Calculated properties

According to dielectric-dependent r2SCAN hybrid on r2SCAN geometries, Ge_i at the undissociated 60° dislocation core in Si (silicon) in Fd-3m (Burgers vector 1/2⟨110⟩, line along ⟨110⟩, glide plane (111), core structure: glide set, with a 5/7 ring and its core atoms paired along the line, one defect per 15.4 Å of line) (remark: the same calculation in r2SCAN missed its lab check) has a dislocation binding energy with the Fermi level at the middle of the band gap, positive if attractive, defect charge +2 in the bulk and 0 at the dislocation core of 2.50 eV.

According to PBEsol, Hf at the Ru(0001)/TiN(111) coincidence interface with Ti-terminated TiN (solute coverage 1 atom per 1.01 nm², 16:13 coincidence cell, 13.9° rotation, TiN strained 0.3% and 0.3%) (remark: the same calculation in r2SCAN missed its lab check; an idealized interface, with no sites tried inside the TiN; the conductor would break within itself first) has a solute-induced change in the work of separation per solute atom in the Rice-Wang model, solute on the Ru side after fracture (negative = embrittling) of -1.09 eV.

At the B3LYP-D4/C-PCM level, the earliest first-order saddle point in the aqueous F⁻ cleavage of the Si-Si linkage of Si(SiH3)(OH)2-SiH3, a cluster representing silicon (1 further explicit water, etchant at 1 mol/L, associative path; at this point: Si-F forms) shows a Si-Si bond distance (bond to the leaving group) of 2.342 Å, a magnitude of the imaginary wavenumber of 59 cm^-1, a r(Si–F, forming) of 2.293 Å and a forming bond–leaving group bond angle of 74 degrees.

At the r2SCAN on r2SCAN+rVV10 geometries level, reacted acetylacetone (enol) (split into C5H7O2 (on Y) and H (on O)) on clean Y2O3(111) (bixbyite, space group Ia-3) (adsorption density 0.52 nm⁻²) (remark: other products may be lower) shows a ΔVL on adsorption with respect to the adsorbate-free substrate of -0.48 eV.

At the level of a mean-field microkinetic model on RPBE//rev-vdW-DF2 (worse than guessing on published processes), the thermal ALD process Ni(CH2CHCH2)2 → Si3H8 for NiSi on NiSi(010) with mixed Ni/Si termination, axes b < a < c (doses: 10 Pa for 2 s then 100 Pa for 10 s, with 5 s purges) (remark: this model missed its lab check; growth from the precursor alone may be false; the precursor already loosens a ligand as it lands; the model has no sink for the precursor's carbon, so any that stays limits growth; saturation is unsure, as dense layers rebuild the surface; a dose's limit may be the assumed depth at some temperatures; near this end, the deposit may be partly another silicide or the metal) shows a bottom of the ALD process temperature window, scan of 50–400 °C of 75 °C.

According to r²SCAN, Re diffusing by the vacancy mechanism in RuSi (ruthenium monosilicide) in Pm-3m (on the Si sublattice, in a pair with one Si vacancy) has a QTAIM charge of Re in the ground-state configuration of 0.38 e, a local magnetic moment on Re in the most stable configuration of 1.39 μB, a defect relaxation volume in the ground state of 0.0 Å³, a shortest Re-Ru distance in the lowest-energy state of 2.57 Å and a shortest Re-Si distance in the lowest-energy state of 2.88 Å.

At the r2SCAN+rVV10 level, cubic rocksalt (B1) ZnO with sodium and aluminum substituting 25% and 25% of the cations, respectively (zero stress, one Zn24Na12Al12O48 special quasirandom structure (SQS)) (remark: not checked against measurements) shows a lattice parameter a of 4.246 Å.

According to r²SCAN, SiO2 (silica) in P42/mnm (rutile-type structure, uniaxial tension along [001], other stresses relaxed) has a lowest phonon frequency at 12.5% tensile strain (small-supercell wavevectors, translational modes excluded, negative if imaginary) of 6.27 THz and a lowest phonon frequency at 15% tensile strain (small-supercell wavevectors, translational modes excluded, negative if imaginary) of 3.02 THz.

According to HSE06 on r2SCAN geometries, an O atom (bonded to 3 Ga; 3.06 Å from the defect) at an O vacancy (charge 0; the missing O was bonded to 2 Ga and 1 Zn; nearest metals Ga at 1.5 Å, Ga at 1.7 Å, Zn at 2.6 Å, Zn at 3.2 Å and Ga at 3.6 Å) in amorphous Ga-Zn oxide (Ga:Zn = 2:1) (remark: such values missed their lab check; a learned potential made the glass) has an oxygen-17 quadrupolar coupling C_Q of 6.17 MHz.

According to r²SCAN, a Zn atom (bonded to 4 O; 2.66 Å from the defect) at an O vacancy (charge 0; the missing O was bonded to 1 In and 2 Ga; nearest metals In at 1.5 Å, Ga at 1.6 Å, Ga at 2.4 Å, Zn at 2.7 Å and In at 3.4 Å) in amorphous InGaZnO_x (In/Ga/Zn molar ratio 3/1/1) (remark: such values missed their lab check; a learned potential made the glass) has a ⁶⁷Zn quadrupolar coupling constant C_Q of -15.2 MHz and an EFG asymmetry parameter η of 0.78.

According to r2SCAN on HSE06 geometries, the Y_La–Al_La pair in hexagonal lanthanum oxide in P-3m1 (charge -1, spin 1/2, about Cs symmetry, nucleus: La with 7 O at 2.36 to 2.72 Å, 6.96 Å from the atom with the most spin) has a local spin population from Voronoi analysis of 0.005 electrons.

At the r2SCAN on HSE06 geometries level, the Nb_Zr–N_O pair in monoclinic zirconia (charge -1, spin 1/2, on the O site with 4 Zr at a mean 2.21 Å, about C1 symmetry, nucleus: O with 3 Zr at 2.16 to 2.26 Å and 1 Nb at 2.20 Å, 2.2 Å from the atom with the most spin) (remark: in a test radical the isotropic part was over 25% off the all-electron value) shows a ¹⁷O isotropic hyperfine coupling constant of -3.35 MHz and an anisotropic ¹⁷O hyperfine coupling constant b (A∥ = a + 2b) of -3.79 MHz.

According to rev-vdW-DF2, the reaction Rh(acac)(cod)(g) → Rh(s) + Hacac(g) + 4 C2H2(g) + 3/2 H2(g) (Hacac: acetylacetone (enol), acac: acetylacetonate, cod: 1,5-cyclooctadiene) (remark: this method missed its lab check, putting depositions too far uphill) has a ZPE-uncorrected reaction energy (electronic energies only) of 9.77 eV, a reaction free energy at 200 °C with each gas at 1 bar of 4.61 eV, a reaction free energy at 300 °C with each gas at 1 bar of 3.70 eV and a reaction free energy at 400 °C with each gas at 1 bar of 2.78 eV.

At the binary-encounter-Bethe (BEB) theory on Hartree-Fock orbitals with an ωB97M-V threshold level, gaseous YCl2(NEt2) (name: dichloro(diethylamido)yttrium) (remark: not checked against measurements) shows a σ_ion (total, electron impact, 70 eV) of 22.6 Å², a σ_ion (total, electron impact, 100 eV) of 22.0 Å², a σ_ion (total, electron impact, 200 eV) of 17.4 Å², a σ_ion (total, electron impact, 500 eV) of 10.1 Å² and a σ_ion (total, electron impact, 1000 eV) of 6.12 Å².

According to DD-PBE0 on HSE06 geometries, the V_O–C_O pair in HfO2 (hafnium oxide) in Pca21 (charge +3, spin 1/2, on the O site with 3 Hf at a mean 2.10 Å and the O site with 4 Hf at a mean 2.18 Å, about C1 symmetry, nucleus: C with 1 O at 1.40 Å and 3 Hf at 2.20 to 2.50 Å, part of the defect and with the most spin) (remark: the electron may be partly the host's own) has an isotropic HFCC for ¹³C of 57.1 MHz, a dipolar ¹³C hyperfine coupling constant T (A∥ = a_iso + 2T) of 61.5 MHz and a local spin population from Voronoi analysis of 0.651 electrons.

According to rev-vdW-DF2, Al(CH3CH(CH2)CH3)3F adsorbed on Al-terminated D023-ZrAl3(110) has a nearest surface Al distance from adsorbate C of 2.48 Å, a nearest surface Al distance from adsorbate F of 1.81 Å, a longest intra-adsorbate Al-C bond length of 2.06 Å, a d_max(C-C) within the adsorbate of 1.54 Å and an adsorbate Al–F bond length of 1.88 Å.

At the r2SCAN+rVV10 level, CF2 on an a-Ta2O5 surface with an OH density of 4.7 nm⁻² (associative (non-dissociative) adsorption at 0.79 nm⁻²) (remark: one small patch, and a learned potential made the glass; the surface is metastable, as it has a lower form; at best metastable, as a reacted form is lower in r2SCAN+rVV10; a bond of the surface opens) shows a minimum C-Ta distance between adsorbate C and surface Ta of 2.19 Å, a minimum C-O distance between adsorbate C and surface O of 1.36 Å and a largest change in carbon-fluorine bond length on adsorption of 0.097 Å.

At the optB86b-vdW on r2SCAN geometries level, Sn migration by the vacancy mechanism in Nb2N in P-31m (on Nb's site, paired with a vacancy of Nb) (remark: the same calculation in r2SCAN missed its lab check) shows an Ea for diffusion at constant cv of 2.80 eV.

According to r²SCAN, Hf at the Mo(001)/TiN(001) coincidence interface (solute on the most open Mo site, one per 0.79 nm², 8:9 cell match, 45° rotation, TiN strain -0.7% and -0.7%) (remark: not checked against measurements; an idealized interface, with no sites tried inside the TiN) has a solute binding energy relative to a substitutional site in bulk Mo, negative if bound of -1.22 eV.

At the r2SCAN+rVV10 level, the reaction Si2Cl6 → SiCl3* + SiCl3* (dissociative adsorption; SiCl3 = trichlorosilyl) on bare α-Al2O3(0001) (1.37 nm² cell) shows a Si-O internuclear distance across the new bond in the optimized product structure of 1.57 Å and a Si-Al internuclear distance across the new bond in the optimized product structure of 2.61 Å.

At the r2SCAN+rVV10 level, a shorted MFM stack of ZrN(110)/o-Hf0.5Zr0.5O2(001) (Pca21)/ZrN(110) (cation-ordered monodomain film of 8 cation layers, rocksalt ZrN electrodes strained to the film lattice, sharp interfaces, P relative to cubic fluorite) (remark: not checked against measurements; the electrode is strained by up to 6.4%; an electrode reconstructed) shows an internal electric field along the film normal (positive along the polarization) of -1.4 MV/cm.

At the HSE06 on r2SCAN geometries level, an O atom (bonded to 2 In and 2 Ga; 2.99 Å from the defect) at an O vacancy holding two H (charge 0; as two H on metals; the missing O was bonded to 1 In, 1 Ga and 2 Zn; nearest metals Zn at 1.9 Å, Zn at 2.0 Å, In at 2.2 Å, Ga at 2.3 Å and Ga at 3.6 Å) in amorphous InGaZnO_x (In/Ga/Zn molar ratio 1/4/1) (remark: such values missed their lab check; a learned potential made the glass; includes a lasting rearrangement of the glass) shows an oxygen-17 quadrupolar coupling C_Q of -2.80 MHz.

At the r²SCAN level, an O atom (bonded to 4 Zn; 3.62 Å from the defect) at interstitial H (charge -1; as H on metal; nearest metals Ga at 1.7 Å, Zn at 1.7 Å, Ga at 2.6 Å, Zn at 2.9 Å and Zn at 3.3 Å) in a-GaZnO (Ga:Zn = 1:2) (remark: not checked against measurements; a learned potential made the glass; usually not the lowest form at this charge; without the cell's charged background, about 0.2 eV higher per unit of positive charge; with the core hole its sign may differ) shows an initial-state O 1s core-level binding energy shift relative to the O average in the defect-free film of -0.29 eV and an initial-state oxygen 1s core-electron binding energy minus that of the same atom without the defect of 0.14 eV.

At the r²SCAN level, a Ga atom (bonded to 5 O; 3.38 Å from the defect) at an O vacancy holding two H (charge +2; as one H on metal and a hydroxyl; the missing O was bonded to 2 In and 1 Zn; nearest metals In at 1.8 Å, Zn at 2.5 Å, Zn at 2.7 Å, In at 2.8 Å and Zn at 3.2 Å) in amorphous InGaZnO_x (In/Ga/Zn molar ratio 2/1/2) (remark: not checked against measurements; a learned potential made the glass; the structure isn't a minimum in HSE06; includes a lasting rearrangement of the glass; without the cell's charged background, about 0.2 eV higher per unit of positive charge; with the core hole its sign may differ) shows an initial-state Ga 1s core-level binding energy shift relative to the Ga average in the defect-free film of 0.26 eV and an initial-state gallium 1s core-electron binding energy minus that of the same atom without the defect of 0.08 eV.

According to rev-vdW-DF2, the band of the symmetric N-H stretch of weakly hydrogen-bonded NH2 bonded to Si (one mode per cell) at the reacting site after the step N-H* + N-HfCl3* → (N)2HfCl2* + HCl (earlier: HfCl4 binds at N-H and loses Cl as HCl) on β-Si3N4(0001) with 6.0 NH2 and 6.0 NH per nm² (1.5 nm² cell) (remark: not checked against measurements; the product may have lower forms) has an infrared intensity per cell for polarization perpendicular to the surface of 1.5 km/mol.

At the HSE06 level, Fe_Hf in zircon-type hafnium silicate (charge 0, spin 3, about C1 symmetry, nucleus: O with 1 Si at 1.63 Å, 1 Fe at 2.11 Å and 1 Hf at 2.26 Å, 2.11 Å from the atom with the most spin) (remark: the ground state is unsure) shows a ¹⁷O HFC principal value Aii (lowest in magnitude) of -9.62 MHz, a ¹⁷O HFC principal value Aii (second largest in magnitude) of -11.5 MHz, a ¹⁷O principal hyperfine coupling constant (largest in magnitude) of -15.3 MHz and a core spin-polarisation contribution to A_iso(¹⁷O) of 1.69 MHz.

According to r²SCAN, a Ga atom (bonded to 4 O at 1.83 to 1.88 Å) in a-InGaO (In:Ga = 1:2) (pristine, quenched model 4) (remark: such values missed their lab check; a learned potential made the glass; the sign means little, as η is near 1) has a C_Q(⁷¹Ga) of 11.9 MHz and an EFG asymmetry parameter η of 0.95.

At the transition-state theory with Eckart tunneling on ωB97M-V//ωB97X-D3(BJ) level, the gas-phase reaction Ir(EtCp)(CO)2 + NH2 → Ir(cyclo[C(CHCH3)CHCHCHCH])(CO)2 + NH3 (remark: not checked against measurements) shows a log₁₀ reaction probability per collision (100 °C, high-pressure limit) of -6.7, a log₁₀ reaction probability per collision (200 °C, high-pressure limit) of -6.3, a log₁₀ reaction probability per collision (300 °C, high-pressure limit) of -6.0 and a log₁₀ reaction probability per collision (400 °C, high-pressure limit) of -5.7.

At the HSE06 on r2SCAN+rVV10 geometries level, antipolar orthorhombic (Pbca) Hf0.5Zr0.5O2 with Y on 12.5% of the cation sites and F on 6.25% of the anion sites (stress-free, one quasi-random Hf14Zr14Y4O60F4 cell) (remark: not checked against measurements) shows a calculated bandgap (counting any defect levels) of 5.7 eV.

At the r²SCAN level, Sc_Os in AlOs in Pm-3m (chemical potentials bounded by the elemental phases or spontaneous vacancy formation, competing compounds not considered) (remark: not checked against measurements) shows a heat of solution of bulk scandium at the Os-rich limit of 0.11 eV and a heat of solution of bulk scandium at the Al-rich limit of -0.77 eV.

At the harmonic transition-state theory on rev-vdW-DF2 level, SiI3N(CH3)2(ads) → N(CH3)2(ads) + SiI3(ads) on Mo5Si3(110) with Si termination (remark: this method missed its lab check on barriers; the path may rise further; only an estimate, as no saddle converged) shows a 200 °C forward rate constant, log10(k/s⁻¹) of 11.8, a 300 °C forward rate constant, log10(k/s⁻¹) of 11.8, a 400 °C forward rate constant, log10(k/s⁻¹) of 11.9, a log10 of the reverse rate constant in s⁻¹ at 300 °C, per site at unit coverages of -2.7 and a log10 of the reaction probability per gas-surface collision at 300 °C of 0.0.

At the ωB97X-D3(BJ) level, the gas-phase abstraction reaction of O atoms with RhH(CO)4 to give Rh(CO)4 and OH shows an entropy of reaction at 298 K and 1 bar of 28.5 J/(mol K) and a ΣZPE(products) − ΣZPE(reactants) of -2.0 kJ/mol.